Computed values

Task: estimate the r²SCAN+rVV10 result for a (101̄0)-oriented AlV₃Nb₂ surface (space group P6₃/mmc, #194) (4.2 Å film).
Answer: density of states within about 0.2 eV of the Fermi energy 1.238 states/eV per atom

Task: estimate the PBEsol result for a (001) film of CoTi₂ (about 10 Å thick ({100} on the underlying cubic axes), with V for the outermost Ti).
Answer: average nearest-neighbor distance 2.503 angstrom, z_max − z_min of the atomic positions 7.498 angstrom and first-neighbor distance from a substitutional site to the film's host atoms 2.452 angstrom

Q: What does PBEsol give for RbGeVCl₆ (space group P312, #149)?
A: The mean atomic volume is 29 Å3/atom.

Q: What does r²SCAN+D3(BJ)+SOC give for Al substituting for Sn (Al(Sn)) (site 3 of 3) in Sn₃TiS₄Se₄ (space group Pm, #6) (1 in 6) (remark: doubtful: it includes the strain energy of another functional's geometry)?
A: The substitution energy is -0.7 eV.

Q: What does OFR2 give for GaMg₃ (space group Pmmn, #59) (remark: doubtful)?
A: The density of states within about 0.4 eV of the Fermi energy is 0.389 states/eV per atom.

Task: estimate the PBEsol result for a (010)-oriented BiAlCa₂O₆ surface (space group P2₁/c, #14) (11.1 Å film).
Answer: E_vac − E_CBM 5.3 eV

Q: What does PET-OMAD-S (machine-learned potential) give for Cl substituting for Se (Cl(Se)) (site 2 of 10) in a sheet of TiZrHf₃Se₁₀ (1 in 20)?
A: The substitution energy is -0.8 eV.

Task: estimate the PBEsol result for GaLaCa₂N (space group Cmmm, #65).
Answer: mean atomic volume 23 Å3/atom

Q: What does HSE06 give for Cd substituting for Si (Cd(Si)) in indium disilicate (space group Fd3̄m, #227) (1 in 8)?
A: The lattice parameter along the a axis is 9.557 angstrom, the average distance from the impurity site to the 6 nearest atoms is 2.124 angstrom and the change in average atomic volume is 4.471 %.

Task: estimate the PET-OMat-S (machine-learned potential) result for InAu2SbBi2 (space group R3m).
Answer: elastic constant C11 68.09 GPa, elastic constant C12 59.32 GPa, elastic constant C13 62.70 GPa, elastic constant C33 69.68 GPa and elastic constant C44 9.09 GPa

Q: What does HSE06 give for a (110)-oriented RhMnZr₂ surface (space group P4/mmm, #123) (4.5 Å film) (remark: doubtful: a missing or small moment may come from starting with too little spin, or none)?
A: The density of states within about 0.2 eV of the Fermi energy is 0.594 states/eV per atom.

Q: What does HSE06 give for a (100)-oriented Ga₅Mg surface (space group C2/m, #12) (9.1 Å film)?
A: The theoretical band gap is 0.0 eV.